Calculated properties

HSE06 gives a neutral nickel vacancy in Ba₂NiO₄ (barium nickel oxide) (I4/mmm) (35-atom cell) a density of states within about 0.4 eV of the Fermi level of 0.151 states/eV per atom, a spin polarisation near the Fermi level of -77.87 %, a net spin moment of the cell of 4 μB and a largest spin moment on one atom of 0.862 μB. PBEsol predicts that the Fe-Co-Ga compound FeCo₅Ga₆ (C2/m) has a density of states within about 0.4 eV of the Fermi level of 0.517 states/eV per atom. TM gives the Y-Ir-Pd-Ga compound Y₂IrPd₃Ga₄ (P4̄m2) a density of states within about 0.4 eV of the Fermi level of 0.554 states/eV per atom. WC gives Cs₂F₅NaNbO (I4mm) a density of states within about 0.4 eV of the Fermi level of 0.293 states/eV per atom. v2-sregTM predicts that a manganese-on-titanium substitution in MAX-phase GaNTi₂ (1 in 16) has a density of states within about 0.4 eV of the Fermi level of 0.441 states/eV per atom, a spin polarisation near the Fermi level of 2.20 %, a net spin moment of the cell of 3.391 μB and a largest spin moment on one atom of 3.202 μB. r²SCAN gives a neutral palladium vacancy (11-fold site) in Pd₇AlGe₂ (palladium aluminum germanide) (I4/mmm) (30-atom cell) a density of states within about 0.4 eV of the Fermi level of 0.307 states/eV per atom. mBEEF predicts that a gallium-on-tin substitution in Nb-Ir-Sn compound Nb₆IrSn (Pm3̄) (1 in 4) has a density of states within about 0.4 eV of the Fermi level of 0.989 states/eV per atom. r2SCAN-L gives a gadolinium-on-calcium substitution in Ca₂Ru₂O₇ (calcium ruthenium oxide) (I4₁/amd) (1 in 8) a density of states within about 0.4 eV of the Fermi level of 0.368 states/eV per atom, a spin polarisation near the Fermi level of -6.81 %, a net spin moment of the cell of 14.78 μB and a largest spin moment on one atom of 6.727 μB. r2SCAN-L gives Cd substituting for Mg in MgSc2CSn (P2/m) (1 in 6) a density of states within about 0.4 eV of the Fermi level of 0.202 states/eV per atom. PBEsol predicts that MgCu3Ga2 (P63/mmc) has a density of states within about 0.4 eV of the Fermi level of 0.285 states/eV per atom. HSE06 gives a neutral N interstitial in Pt6AgSn (P4/mmm) (32-atom cell) a density of states within about 0.4 eV of the Fermi level of 0.545 states/eV per atom. PBEsol gives Zr4Ru5Ga (P4/mmm) a density of states within about 0.4 eV of the Fermi level of 0.319 states/eV per atom.